Crystal & Symmetry & Case & Theory & Remark & Substitution energy E$_{sub}$ [eV] \\
\hline
InGaZnO4 & R3m & Mg substituting for Zn, 1 in 7 & DFT-r2SCAN & - & -2.6 \\
SnZnSe2 & R3m & Bi substituting for Se (next to 3 Sn), 1 in 14 & r2SCAN+D3(BJ) & doubtful: it includes the strain energy of another functional's geometry & 1.1 \\
PtPdSi & I$\bar{4}$m2, no. 119 & Au replacing Pt, 1-in-8 replacement & DFT-PBEsol & doubtful & 1.3 \\
fluorite-type NiSi$_{2}$ & - & In replacing Si, 1-in-16 replacement & PET-MAD-S 1.6 (machine-learned potential) & - & 1.0 \\
Sn$_{2}$HfGeN$_{4}$ & Cm, no. 8 & Al replacing Ge, 1-in-4 replacement & SevenNet-l3i5 (machine-learned potential) & - & -2.6 \\
SiAl$_{7}$ & P4/mmm, no. 123 & Cd replacing Si, 1-in-8 replacement & DFT-r2SCAN & - & 0.1 \\
HfTi$_{7}$Si$_{8}$ & Pm, no. 6 & vanadium replacing Ti (site 7 of 7), 1-in-14 replacement & DFT-r2SCAN & - & 0.9 \\
Pd3Li3Al2 & Pmm2 & Co substituting for Pd (site 1 of 2), 1 in 12 & DFT-PBE & - & 1.4 \\